Calculated properties

At the scalar-relativistic Hartree-Fock level, a pair of neutral S and Cu atoms in vacuum (pair energy minus the sum of the isolated-atom energies, lowest state found) (remark: not checked against measurements) shows an interaction energy (0.2 Å apart) of 8814.2 eV, an interaction energy (0.25 Å apart) of 5507.0 eV, an interaction energy (0.3 Å apart) of 3590.8 eV, an interaction energy (0.35 Å apart) of 2406.5 eV, an interaction energy (0.4 Å apart) of 1669.7 eV and an interaction energy (0.45 Å apart) of 1201.6 eV.

According to scalar-relativistic LDA, a pair of neutral Si and Zr atoms in vacuum (pair energy minus the sum of the isolated-atom energies, lowest state found) (remark: not checked against measurements) has an interaction energy (0.5 Å apart) of 1103.2 eV, an interaction energy (0.6 Å apart) of 617.0 eV, an interaction energy (0.7 Å apart) of 376.0 eV, an interaction energy (0.8 Å apart) of 244.7 eV, an interaction energy (0.9 Å apart) of 163.3 eV and an interaction energy (1 Å apart) of 106.6 eV.